Calculated properties

a single Pt adatom at an A step (with a square microfacet) of Ru(0001) | DFT (PBEsol) | distance to the nearest Ru atom at the step's foot: 2.57 Å | Bader charge at the foot of the step: -0.42 e | Hirshfeld spin moment, absolute value, at the step's foot: 0.00 Bohr magnetons
single Zn adatom on clean RuAl(110) | rev-vdW-DF2 | shortest adatom–Ru bond length at the saddle point of the hop with the lowest activation energy: 2.40 Å | adatom z coordinate at the saddle point of the easiest hop, with the clean surface's topmost atom at z = 0: 2.40 Å | net Bader charge at the saddle point of the lowest-energy hopping path: 0.17 e | abs(m_s) of the adatom from Hirshfeld partitioning, saddle point of the lowest-barrier hop: 0.00 Bohr magnetons